formula  symmetry  system  experiment  theory  remark  result
monoclinic Hf4NbC5  C2/m  zirconium at the hafnium position (ZrHf) (site 1 of 2), 1 in every 12 substituted  -  HSE06  -  DOS within ~0.4 eV of EF 0.161 states/eV per atom
triclinic TaW3S5Se3  P1  neutral missing sulfur atom (VS) (site 2 of 5), calculated in a cell of 24 atoms  -  N12  doubtful: the average over energy may be far from the value at the Fermi level itself, and can even change the other way  DOS within ~0.4 eV of EF 0.180 states/eV per atom
Lu2Si2O7  C2/m  Se substituting for Si, 1 in 6  -  PBEsol  -  energy of substitution 7.4 eV
A15 Nb3Sn  -  antimony at the tin position (SbSn), 1 in every 8 substituted  -  r²SCAN  -  energy of substitution -0.5 eV
tetragonal CaIrPtSi2  P4/nmm  neutral interstitial silicon (Si_i), 30-atom supercell, elemental reference states  -  rMS-RPBEl  doubtful: it includes the strain energy of another functional's geometry  formation energy 3.1 eV
tetragonal RbMgSb  P4/nmm  -  -  HSEsol+SOC  -  calculated energy gap 1.4 eV
tetragonal AlZrTaO6  P4_2nm  -  -  PBEsol  without LO-TO splitting  maximum zone-center phonon frequency (no LO-TO splitting) 827 cm⁻¹
rhombohedral NiTe  R3m  -  -  r2SCAN+D3(BJ)  -  DOS within ~0.2 eV of EF 0.644 states/eV per atom; mean Fermi velocity ⟨vF⟩ 5.083 10⁵ m/s
tetragonal Hg2SnGeAs4  I-4  -  -  AM05  doubtful: it includes the strain energy of another functional's geometry  ΔEf -0.1 eV per atom
tetragonal FePt4 (100) surface  I4/m  slab thickness = 6.1 Å  -  HSE06  -  calculated energy gap 0.0 eV
Zn2SiO4 phase II  -  rhenium at the silicon position (ReSi), 1 in every 4 substituted  undoped Zn2SiO4 (willemite, R-3): band gap 5.4 eV  HSE12  -  calculated maximum gap around the Fermi energy 3.141 eV; calculated HOMO-LUMO energy gap ΔEHL 1.177 eV; cell spin magnetic moment 1 μ_B; highest spin moment of any atom 0.523 μ_B
orthorhombic Pt5NiCu6 (001) surface  Immm  slab thickness = 5.7 Å  -  PBEsol+SOC  -  calculated energy gap 0.0 eV